{"formula": "NiAsP", "sg": "Pca2_1", "xc": "MACE-MPA-0 (machine-learned potential)", "lowest optical phonon at the zone centre (negative if imaginary) [cm⁻¹]": 114.3}
{"formula": "ordered Hf0.5Zr0.5N", "sg": "P4/mmm", "xc": "PBE", "lowest optical phonon at the zone centre (negative if imaginary) [cm⁻¹]": 171.0}
{"formula": "Cd5SeTe4", "sg": "R3m", "xc": "SevenNet-l3i5 (machine-learned potential)", "lowest optical phonon at the zone centre (negative if imaginary) [cm⁻¹]": 20.23}
{"formula": "AgAl6", "sg": "R-3", "xc": "PET-MAD-S 1.6 (machine-learned potential)", "lowest optical phonon at the zone centre (negative if imaginary) [cm⁻¹]": 126.2}
{"formula": "ordered InP0.8As0.2", "sg": "Imm2", "xc": "PBE", "lowest optical phonon at the zone centre (negative if imaginary) [cm⁻¹]": 48.07}
{"formula": "ordered HgSe0.4Te0.6", "sg": "R3m", "xc": "PET-OMAD-S (machine-learned potential)", "lowest optical phonon at the zone centre (negative if imaginary) [cm⁻¹]": 13.94}
{"formula": "ScAlO3", "sg": "R3c", "xc": "SevenNet-0 (machine-learned potential)", "lowest optical phonon at the zone centre (negative if imaginary) [cm⁻¹]": 227.3}
{"formula": "MnTiSb2", "sg": "P-3m1", "xc": "PBE", "lowest optical phonon at the zone centre (negative if imaginary) [cm⁻¹]": 126.9}
{"formula": "Zr2GaSb", "sg": "Amm2", "xc": "PET-OMAD-S (machine-learned potential)", "lowest optical phonon at the zone centre (negative if imaginary) [cm⁻¹]": 66.81}
{"formula": "HfMoO5", "sg": "Cm", "xc": "PET-MAD-S 1.6 (machine-learned potential)", "lowest optical phonon at the zone centre (negative if imaginary) [cm⁻¹]": -129.2}
{"formula": "GeSi3C3Sn", "sg": "Cm", "xc": "PET-MAD-S 1.6 (machine-learned potential)", "lowest optical phonon at the zone centre (negative if imaginary) [cm⁻¹]": 164.5}
{"formula": "ordered Ga0.6Al0.4As0.2Sb0.8", "sg": "Imm2", "xc": "PBEsol", "lowest optical phonon at the zone centre (negative if imaginary) [cm⁻¹]": 44.99}
{"formula": "TiPtSi2", "sg": "Pmn2_1", "xc": "PET-MAD-S 1.6 (machine-learned potential)", "lowest optical phonon at the zone centre (negative if imaginary) [cm⁻¹]": 96.05}
{"formula": "RuNiSi2", "sg": "P2_1", "xc": "MACE-MPA-0 (machine-learned potential)", "lowest optical phonon at the zone centre (negative if imaginary) [cm⁻¹]": 105.6}
{"formula": "Li2ScAg2", "sg": "C2/m", "xc": "PET-OMAD-S (machine-learned potential)", "lowest optical phonon at the zone centre (negative if imaginary) [cm⁻¹]": 103.8}
{"formula": "CuZnS2", "sg": "P3m1", "xc": "PET-MAD-S 1.6 (machine-learned potential)", "lowest optical phonon at the zone centre (negative if imaginary) [cm⁻¹]": 51.87}